Computed values

Mn2Rh6B (space group Fm-3m), (111) surface, 17.9 Å film by DFT-HSE06 → magnetization M 1.13 μ_B/atom
CsRb2Ag3Sb2 (space group R-3m) by PET-MAD-S 1.6 (machine-learned potential) → elastic stiffness c44 11.45 GPa, maximum phonon frequency at Γ (simulation cell) 194.9 cm^-1, Poisson's ratio (Hill) 0.301, isotropic aggregate VP 2.370 km s⁻¹, transverse acoustic velocity vT in polycrystalline form 1.265 km s⁻¹, Debye temperature from elastic constants 128.7 K
NbRu2Al (space group Fm-3m), Pt-for-Al substitution (Pt(Al)), 1 in 8 by DFT-PBEsol → density of states within about 0.4 eV of the Fermi energy 0.382 states/eV per atom
AgCuAl2Te4 (space group I-42m), (100) surface, 12.1 Å film by DFT-HSE06 → calculated smallest valence-to-conduction band gap at the same k-point 1.432 eV